Task: estimate the HSE06 result for Ge substituting for Al paired with Mg substituting for Al in wurtzite aluminum nitride [P6_3mc] (charge -1, spin 1/2, about C1 symmetry, nucleus: Mg with 4 N at 2.02 to 2.06 Å, part of the defect, 3.24 Å from the atom with the most spin) (remark: this charge is never the stable one).
Answer: ²⁵Mg NQCC 2.76 MHz, asymmetry of the EFG tensor 0.51 and atomic spin population (Voronoi partitioning) 0.001 electrons